DFT results

* orthorhombic cadmium zinc sulfide CdZn2S3 (Imm2), V_S[0] defect (next to 1 Cd and 3 Zn), supercell size: 30 atoms, reference: pure elements: r2SCAN meta-GGA defect formation energy 3.7 eV
* tetragonal intermetallic Ti3Ag2 (I4/mmm), V_Ti[0] defect (next to 8 Ti), Ag-rich limit, 25-atom supercell: HSE06 hybrid DFT (remark: doubtful: it includes the strain energy of another functional's geometry) defect formation energy 1.7 eV
* monoclinic calcium hafnium zirconium antimonide Ca2HfZrSb4 (P2/m), Hf_Ca[0] defect (site 1 of 2), supercell size: 32 atoms, reference: pure elements: MS-PBEl (remark: doubtful: it includes the strain energy of another functional's geometry) defect formation energy 1.5 eV
* K2TlCl3 (Immm), neutral Cl vacancy (site 2 of 2), 30-atom cell, from the pure elements: HSE06 hybrid DFT defect formation energy 3.9 eV
* tetragonal LaYCu2O2Te2 (P4mm), V_O[0] defect, supercell size: 32 atoms, reference: pure elements: DFT (PBEsol) defect formation energy 6.2 eV
* hexagonal HfTi6SiC4 (P-6m2), V_Ti[0] defect (site 2 of 3), supercell size: 48 atoms, reference: pure elements: PET-MAD-S 1.6 (machine-learned potential) defect formation energy 4.6 eV
* rhombohedral intermetallic AgAl7 (R-3m), V_Al[0] defect (site 2 of 4), Ag-rich limit, 32-atom supercell: SevenNet-0 (machine-learned potential) defect formation energy 0.6 eV
* orthorhombic intermetallic Ba8Pt5 (Amm2), V_Ba[0] defect (4-fold site), Pt-rich limit, 26-atom supercell: rev-vdW-DF2 (remark: doubtful: it includes the strain energy of another functional's geometry) defect formation energy 0.6 eV